Simulation summary

Compound; System; Theory; Remark; Log10 of the reaction probability per collision from the gas (300 °C, if the layer doesn't block it)
reaction Rh(EtCp)(chd)* → Rh(EtCp)* + chd* on Rh(211) precovered with 7.9 NH per nm²; 1.78 nm² cell, chd: 1,3-cyclohexadiene; harmonic transition-state theory on rev-vdW-DF2; "this method missed its lab check on clean surfaces' barriers; any barrier to entering the layer is left out; may be too fast, as any rise to the separated fragments isn't counted"; -5.8
the reaction CH3OH* → CH2OH* + H* on Mo(110) precovered with 1.1 PhMe per nm²; 1.75 nm² cell; harmonic transition-state theory on rev-vdW-DF2; "this method missed its lab check on clean surfaces' barriers; any barrier to entering the layer is left out"; -2.7
reaction Pt(CH3)3(Cp)* → Pt(CH2)(CH3)2(Cp)* + H* on Si-terminated PtSi(011) (axes b < a < c) precovered with 5.7 I per nm²; surface cell area 1.58 nm²; harmonic transition-state theory on r²SCAN+rVV10//rev-vdW-DF2; "the same calculation in rev-vdW-DF2 missed its lab check on clean surfaces' barriers; may be too fast, as any rise to the separated fragments isn't counted"; -23.3
reaction of 1,3-cyclohexadiene (chd*) to cyclo[CH2CHCHCHCHCH]* + H* on F-covered Ru(0001) with 11.8 F per nm²; 1.02 nm² cell, chd: 1,3-cyclohexadiene; harmonic transition-state theory on r²SCAN+rVV10//rev-vdW-DF2; "the same calculation in rev-vdW-DF2 missed its lab check on clean surfaces' barriers; the barrier may be too low, as DFT didn't follow the whole path; any barrier to entering the layer is left out; may be too fast, as any rise to the separated fragments isn't counted"; 0.0